First-principles data

Crystal & Functional & Remark & Result \\
\hline
the gas-phase reaction BEt3 → BEt2 + Et & CCSD(T)//PBE0-D3(BJ) & not checked against measurements & enthalpy of bond dissociation at 298 K 415.5 kJ/mol \\
reaction C2H4* → 2 CH2* on Mo/N-terminated β-Mo2N(001) & harmonic transition-state theory on optB88-vdW//rev-vdW-DF2 & the same calculation in rev-vdW-DF2 missed its lab check on barriers & log10(kf/s⁻¹) at 200 °C -1.9; log10(kf/s⁻¹) at 300 °C 0.8; log10(kf/s⁻¹) at 400 °C 2.7; log10 of the reverse reaction rate per site in s⁻¹ at unit coverages and 300 °C 0.4; log10 γ at 300 °C, γ = reaction probability per gas-surface collision -3.2 \\